Computed values

| formula | space group | case | functional | cubic force at classical thermal amplitudes (% of harmonic) | Γ_4ph as a percentage of Γ_total for heat-carrying phonons | wave-like tunneling share of κ_L in percent |
|---|---|---|---|---|---|---|
| MnMgAg2O4 | P2/m, #10 | for T = 600 K | r2SCAN+U | 23 | 21 | 4 |
| ordered HfSe0.5S1.5 | P-3m1, #164 | for T = 600 K | r2SCAN+rVV10 | 23 | 14 | 7 |
| scheelite-type europium(II) molybdate | - | for T = 600 K | DFT (r2SCAN) | 24 | 8 | 21 |
| Ta3AgO8 | Ibam, #72 | for T = 600 K | DFT (r2SCAN) | 16 | 18 | 48 |
| Ni3(AsO4)2 | Cmce | at 300 K | r2SCAN+U | 16 | 3 | 3 |
| ThRhSb | F-43m | at 300 K | r2SCAN+rVV10 | 14 | 12 | 2 |
| Zn2CuCa2As3 | P6_3/mmc, #194 | for T = 300 K | DFT (r2SCAN) | 24 | 7 | 5 |
| FeMgGe2O6 | C2/c, #15 | for T = 300 K | r2SCAN+U | 15 | 4 | 4 |
| chromium disilicide | Fddd, #70 | for T = 600 K | DFT (r2SCAN) | 16 | 11 | 4 |
| MnBaP2O7 | P2_1/c, #14 | for T = 600 K | r2SCAN+U | 19 | 30 | 55 |
| yttrium oxyselenide | P-3m1, #164 | for T = 300 K | DFT (r2SCAN) | 14 | 5 | 1 |
| Mn2SiP4O14 | C2/c, #15 | for T = 600 K | r2SCAN+U | 19 | 32 | 57 |
| Cs3SbS3 | P213 | at 300 K | r2SCAN+rVV10 | 25 | 19 | 51 |
| Ti2Mg3O7 | Cmc2_1, #36 | for T = 300 K | DFT (r2SCAN) | 14 | 11 | 28 |
| ScMgRbCl6 | P-31c, #163 | for T = 300 K | r2SCAN+rVV10 | 22 | 15 | 30 |
| ZrCoBr6 | C2/c, #15 | for T = 300 K | r2SCAN+U+rVV10 | 21 | 11 | 13 |